formula & space group & system & method & remark & work function [eV] \\
\hline
SrNi2In2 & - & (001) film, about 10 Å thick (on the ordered crystal's own axes) & HISS+SOC & - & 4.00 \\
TiNb$_2$C$_3$ & C2/m, no. 12 & (010) surface, thickness t = 4.7 Å & HSE06 & doubtful & 3.91 \\
CuNiZr$_4$ & I422, no. 97 & (100) surface, thickness t = 6.5 Å & HSE06 & - & 3.15 \\
PdScY & Pnma, no. 62 & (001) surface, thickness t = 16.6 Å & PBEsol & - & 2.88 \\
TaHf$_2$C$_2$N & P3m1, no. 156 & (11$\bar{2}$0) surface, thickness t = 9.6 Å & optB88-vdW & - & 3.77 \\
ZnCuBa$_4$ & P4/mmm, no. 123 & (101) surface, thickness t = 11.5 Å & PBEsol & - & 2.46 \\
Sn$_2$NiPd & P$\bar{3}$m1, no. 164 & (10$\bar{1}$0) surface, thickness t = 6.9 Å & HSE06 & doubtful & 4.24 \\
SnCa$_3$ & P6$_3$/m, no. 176 & (0001) surface, thickness t = 11.0 Å & r2SCAN & - & 3.06 \\
Mn2CoSb & F-43m & (110) surface, 6.3 Å film & vdW-DF-cx & doubtful & 4.48 \\
Co$_4$VTi$_3$ & P4/mmm, no. 123 & (110) surface, thickness t = 10.4 Å & PBEsol & - & 4.20 \\
GaAg$_2$Ca & R$\bar{3}$m, no. 166 & (10$\bar{1}$0) surface, thickness t = 7.8 Å & r2SCAN & - & 3.59 \\
Hg$_2$La & P6/mmm, no. 191 & (11$\bar{2}$0) surface, thickness t = 10.0 Å & r2SCAN & - & 3.90 \\
Rh$_5$ScMg$_4$ & P4/mmm, no. 123 & (110) surface, thickness t = 6.6 Å & r2SCAN & - & 4.32 \\
DyTiGe & - & (001) film, about 8 Å thick, with Lu for the outermost Dy & rev-vdW-DF2+U & - & 3.31 \\
AgAuTiMg & F$\bar{4}$3m, no. 216 & (110) surface, thickness t = 6.8 Å & r2SCAN & - & 4.08 \\
Ni4Cu5 & I4/mmm & (110) surface, 10.5 Å film & r2SCAN & - & 4.74 \\
zircon-type CrNdO$_4$ & - & (110) surface, thickness t = 5.1 Å & SOGGA & - & 4.42 \\
B2 GaRh & - & (110) surface, thickness t = 4.2 Å & GAM & - & 4.58 \\
PtIrLaSi$_2$ & P4/nmm, no. 129 & (100) surface, thickness t = 6.3 Å & N12-SX & - & 3.84 \\
SnAuCa$_4$N$_2$ & Amm2, no. 38 & (010) surface, thickness t = 8.7 Å & HSEsol & - & 3.14 \\
NiPtRu$_2$ & R3m, no. 160 & (11$\bar{2}$0) surface, thickness t = 8.0 Å & SOGGA & - & 4.73 \\
Mo$_2$Sb$_3$ & C2/m, no. 12 & (100) surface, thickness t = 5.9 Å & HSE06 & - & 5.08 \\
CuNiMo & P$\bar{6}$m2, no. 187 & (11$\bar{2}$0) surface, thickness t = 10.2 Å & HISS & - & 4.64 \\
GaCoRuTa & F$\bar{4}$3m, no. 216 & (110) surface, thickness t = 4.3 Å & HISS & doubtful & 4.33 \\